Q: What does DFT (r2SCAN) give for Pb4Zr2Sb2O13 (Imm2, no. 44) (under 9 GPa)?
A: The longest Zr–neighbour distance in the first coordination sphere is 2.084 Å and the volume change is -5.487 %.

Q: What does vdW-DF-cx give for ordered Hf0.75Zr0.25O2 (P-4m2, no. 115)?
A: The calculated Eg^dir is 4.473 eV.

Q: What does revPBE give for PbCd2SSe2 (P-3m1, no. 164)?
A: The volume per atom is 25.3 Å3/atom.

Task: estimate the DFT (PBE) result for indium aluminum phosphide (InAl2P3) (Imm2, no. 44) (remark: doubtful: it includes the strain energy of another functional's geometry).
Answer: formation energy from the elements -0.50 eV/atom

Task: estimate the PET-OMat-S (machine-learned potential) result for FeCoPt intermetallic (I4mm, no. 107).
Answer: volume per atom 13.0 Å3/atom

Q: What does SevenNet-l3i5 (machine-learned potential) give for Ga2S2Te (I41md, no. 109) ((001)-plane biaxial strain: +3.6%)?
A: The E_strained − E_unstrained is 10.60 meV per atom and the average in-plane stress (tensile positive) is 1.660 GPa.

Q: What does HSE06@PBE give for SnCSi2O8 (P3m1, no. 156) (under 1.5 GPa)?
A: The calculated band-gap energy is 4.81 eV.

Q: What does HSE06@PBE give for strontium barium hafnium oxide (SrBaHf2O6) (P4/mmm, no. 123) (lattice fixed to that of SrPbHf2O6)?
A: The calculated Eg^dir is 5.725 eV.

Q: What does hybrid DFT (HSE06) give for ordered Hf0.5Ti0.5O2 (P4/nbm, no. 125) ((001)-plane biaxial strain: -2.4%)?
A: The calculated band-gap energy is 4.63 eV.
Experiment gives Hf0.5Ti0.5O2 (orthorhombic, Pbcn) an optical gap of 3.42 eV (nanostructure, nanocrystalline sputtered film, allowed indirect transition, optical transmission).

Q: What does HSEsol give for an ultrathin sheet of sodium bismuth chloride (NaBiCl4)?
A: The CBM depth below vacuum is 4.52 eV.

Q: What does DFT (LDA) give for rubidium cesium scandium fluoride (Rb2CsScF6) (I4/m, no. 87)?
A: The volume per atom is 19.0 Å3/atom.

Task: estimate the PET-MAD-S 1.6+D3(BJ) (machine-learned potential) result for CuGaSTe (R3m, no. 160).
Answer: Hill-averaged shear modulus GH 27.95 GPa, Young's modulus (Voigt–Reuss–Hill average) 72.61 GPa, c11 112.9 GPa, c12 42.30 GPa, c13 31.09 GPa and c33 108.3 GPa

Q: What does HSE06@PBE give for LuF3 (P-3m1) (-2.4% uniaxial strain along [0001])?
A: The calculated Eg^dir is 10.10 eV.

Task: estimate the DFT (PBEsol) result for half-Heusler MnPtSn (remark: without LO-TO splitting).
Answer: highest phonon wavenumber at q = 0 (without LO–TO splitting) 180 cm-1

Task: estimate the DFT (PBE) result for G-phase Ta6Fe16Si7 (Fm-3m, no. 225).
Answer: formation energy from the elements -0.47 eV/atom

Q: What does MACE-MPA-0 (machine-learned potential) give for magnesium cadmium zinc oxide (MgCdZnO3) (Cm, no. 8) ((001)-plane biaxial strain: +1.5%)?
A: The volume per atom is 13.9 Å3/atom.